DFT results

Calculations on an O atom (bonded to 3 Ga; 3.89 Å from the defect) at an O vacancy with one H 3.6 Å away (charge -1; as H on metal; the missing O was bonded to 1 In and 2 Ga; the metals nearest to the vacant site are In at 1.5 Å, Ga at 1.7 Å, In at 2.5 Å, Ga at 3.0 Å and Ga at 3.3 Å) in amorphous In-Ga-O with In:Ga = 1:2 with LAK on r2SCAN geometries (remark: such values missed their lab check; a learned potential made the glass; metals trap two of the electrons, and in HSE06 such forms are almost never as stable as charge +1) yield a ¹⁷O NMR quadrupolar coupling parameter C_Q of 5.56 MHz. Calculations on an O atom (bonded to 2 In and 2 Zn at 2.01 to 2.19 Å) in amorphous In-Zn oxide (In:Zn = 1:2) (defect-free, quenched sample 7) with r2SCAN (remark: such values missed their lab check; a learned potential made the glass; the sign means little, as η is near 1) yield a ¹⁷O NMR quadrupolar coupling parameter C_Q of -3.24 MHz and an EFG tensor asymmetry of 0.90. Calculations on an O atom (bonded to 2 Ga and 1 Zn; to 2 Ga and 2 Zn without the defect; 2.07 Å from the defect) at an O vacancy (charge +2; the missing O was bonded to 2 Ga and 1 Zn; nearest metals Zn at 2.1 Å, Ga at 2.3 Å, Ga at 2.9 Å, Ga at 3.0 Å and Zn at 3.7 Å) in a-InGaZnO (In:Ga:Zn = 1:2:1) with LAK on r2SCAN geometries (remark: such values missed their lab check; a learned potential made the glass) yield a ¹⁷O NMR quadrupolar coupling parameter C_Q of 5.58 MHz. With r2SCAN, we obtain for an O atom (bonded to 3 In and 2 Zn; to 3 In and 1 Zn without the defect; 2.75 Å from the defect) at an O vacancy (charge 0; the missing O was bonded to 2 In and 2 Zn; nearest metals Zn at 1.4 Å, In at 1.8 Å, Zn at 1.9 Å, In at 2.5 Å and In at 3.5 Å) in amorphous In-Ga-Zn oxide (In:Ga:Zn = 2:1:3) (remark: such values missed their lab check; a learned potential made the glass) a ¹⁷O NMR quadrupolar coupling parameter C_Q of 2.19 MHz and an EFG tensor asymmetry of 0.32. Calculations on an O atom (bonded to 2 In and 1 Ga; 2.68 Å from the defect) at interstitial H (charge -1; as a hydroxyl; nearest metals In at 2.4 Å, Ga at 2.5 Å, In at 2.5 Å, In at 2.6 Å and Zn at 2.7 Å) in a-InGaZnO (In:Ga:Zn = 4:1:1) with HSE06 on r2SCAN geometries (remark: such values missed their lab check; a learned potential made the glass; it may ionize in a larger cell; metals trap two of the electrons, and in HSE06 such forms are almost never as stable as charge +1; includes a lasting rearrangement of the glass) yield a ¹⁷O NMR quadrupolar coupling parameter C_Q of 4.40 MHz. Calculations on an O atom (bonded to 3 Ga at 1.86 to 1.94 Å) in Ga2O3 in the amorphous state (non-defective cell, melt-quench realization 8) with r2SCAN (remark: such values missed their lab check; a learned potential made the glass) yield a ¹⁷O NMR quadrupolar coupling parameter C_Q of 6.72 MHz and an EFG tensor asymmetry of 0.15. Calculations on an O atom (bonded to 1 Ga and 2 Zn; to 1 Ga and 3 Zn without the defect; 3.60 Å from the defect) at interstitial H (charge +1; as a hydroxyl; nearest metals Zn at 2.4 Å, Zn at 2.5 Å, Zn at 2.5 Å, Zn at 2.6 Å and Zn at 2.8 Å) in amorphous Ga-Zn oxide (Ga:Zn = 1:5) with LAK on r2SCAN geometries (remark: such values missed their lab check; a learned potential made the glass; includes a lasting rearrangement of the glass) yield a ¹⁷O NMR quadrupolar coupling parameter C_Q of 3.70 MHz. With r2SCAN, we obtain for an O atom (bonded to 1 In and 3 Zn at 1.97 to 2.13 Å) (the lower in coupling of 2 such) in amorphous In-Zn-O with In:Zn = 1:5 (non-defective cell, melt-quench realization 6) (remark: such values missed their lab check; a learned potential made the glass) a ¹⁷O NMR quadrupolar coupling parameter C_Q of 2.08 MHz and an EFG tensor asymmetry of 0.63. With r2SCAN, we obtain for an O atom (bonded to 1 In and 3 Zn; to 2 In and 2 Zn without the defect; 3.28 Å from the defect) at an O vacancy (charge +2; the missing O was bonded to 2 In and 2 Zn; nearest metals Zn at 2.2 Å, Zn at 2.2 Å, Ga at 2.7 Å, In at 2.8 Å and In at 2.9 Å) in amorphous In-Ga-Zn oxide (In:Ga:Zn = 1:1:4) (remark: such values missed their lab check; a learned potential made the glass) a ¹⁷O NMR quadrupolar coupling parameter C_Q of -3.42 MHz and an EFG tensor asymmetry of 0.54. Calculations on an O atom (bonded to 3 In; 3.58 Å from the defect) at an O vacancy with one H 3.7 Å away (charge -1; as H on metal; the missing O was bonded to 1 In, 1 Ga and 1 Zn; the metals nearest to the vacant site are In at 2.2 Å, In at 2.6 Å, Ga at 3.3 Å, Zn at 3.6 Å and Ga at 3.8 Å) in a-InGaZnO (In:Ga:Zn = 2:1:1) with r2SCAN (remark: such values missed their lab check; a learned potential made the glass; it may ionize in a larger cell; metals trap two of the electrons, and in HSE06 such forms are almost never as stable as charge +1; includes a lasting rearrangement of the glass) yield a ¹⁷O NMR quadrupolar coupling parameter C_Q of 5.93 MHz and an EFG tensor asymmetry of 0.03. With r2SCAN, we obtain for an O atom (bonded to 3 In and 1 Ga at 1.97 to 2.26 Å) in amorphous In-Ga oxide (In:Ga = 3:1) (defect-free, quenched sample 5) (remark: such values missed their lab check; a learned potential made the glass) a ¹⁷O NMR quadrupolar coupling parameter C_Q of 1.83 MHz and an EFG tensor asymmetry of 0.76. Calculations on an O atom (bonded to 2 Ga and 1 Zn; 2.74 Å from the defect) at an O vacancy (charge 0; the missing O was bonded to 2 Ga and 1 Zn; nearest metals Ga at 1.4 Å, Ga at 1.7 Å, Zn at 2.3 Å, Ga at 3.1 Å and Ga at 3.1 Å) in amorphous Ga-Zn-O with Ga:Zn = 2:1 with LAK on r2SCAN geometries (remark: such values missed their lab check; a learned potential made the glass) yield a ¹⁷O NMR quadrupolar coupling parameter C_Q of 5.57 MHz. Calculations on an O atom (bonded to 4 Ga at 1.95 to 2.11 Å) in amorphous In-Ga-O with In:Ga = 1:5 (non-defective cell, melt-quench realization 5) with HSE06 on r2SCAN geometries (remark: such values missed their lab check; a learned potential made the glass) yield a ¹⁷O NMR quadrupolar coupling parameter C_Q of 2.94 MHz. Calculations on an O atom (bonded to 3 In and 1 Zn; 2.88 Å from the defect) at an O vacancy (charge 0; the missing O was bonded to 3 In and 1 Ga; nearest metals Ga at 1.5 Å, In at 2.2 Å, In at 2.2 Å, In at 2.8 Å and In at 3.6 Å) in amorphous In-Ga-Zn oxide (In:Ga:Zn = 10:1:1) with HSE06 on r2SCAN geometries (remark: such values missed their lab check; a learned potential made the glass; the structure isn't a minimum in HSE06; includes a lasting rearrangement of the glass; the sign means little, as η is near 1) yield a ¹⁷O NMR quadrupolar coupling parameter C_Q of -3.23 MHz. Calculations on an O atom (bonded to 3 Ga at 1.86 to 2.06 Å) in amorphous Ga-Zn oxide (Ga:Zn = 5:1) (defect-free, quenched sample 4) with r2SCAN (remark: such values missed their lab check; a learned potential made the glass) yield a ¹⁷O NMR quadrupolar coupling parameter C_Q of 5.09 MHz and an EFG tensor asymmetry of 0.64. Calculations on an O atom (bonded to 3 Ga at 1.82 to 2.01 Å) in a-InGaZnO (In:Ga:Zn = 1:4:1) (non-defective cell, melt-quench realization 7) with HSE06 on r2SCAN geometries (remark: such values missed their lab check; a learned potential made the glass) yield a ¹⁷O NMR quadrupolar coupling parameter C_Q of 5.16 MHz.